Computed values

When the reaction Ru(C6H6)(chd·H)* + H2 → Ru(chd·H)(H2)* + C6H6 (with the co-reactant's H-H bond parted) on amorphous HfO2 (6.7 OH per nm²) after chemisorption of Ru(C6H6)(chd) as O-Ru(C6H6)(chd·H)* at O-H* sites, with no ligand released (1.19 nm² supercell) is calculated with HSE06-D3(BJ)//r2SCAN+rVV10 (remark: not checked against measurements; a structure isn't fully relaxed; one patch of a glass that a learned potential made), the reaction energy (from the separated reactants to the adsorbed products) is -0.71 eV, the reaction energy (from the separated reactants to the separated products) is 0.27 eV and the desorption energy of the gaseous product is 0.98 eV.